[ωB97X-D3(BJ)] gaseous GaEtCl2, name: dichloro(ethyl)gallium: central atom–ligand distance d(Ga–C) = 1.949 Å, central atom–ligand distance d(Ga–Cl) = 2.136 Å, min ∠C-Ga-Cl = 122 degrees, maximum C–Ga–Cl valence angle = 124 degrees, θ(Cl–Ga–Cl) = 114 degrees